[LDA (VWN)] Nb-Al compound Nb2Al [Fmmm, orthorhombic]: electronic DOS in a window of about ±0.2 eV centered on the Fermi energy = 0.818 states/eV per atom, ⟨vF⟩ = 4.269 10⁵ m/s
[DFT (LDA)] Pb2CdSn2S5 [R-3m]: calculated lowest direct bandgap = 0.183 eV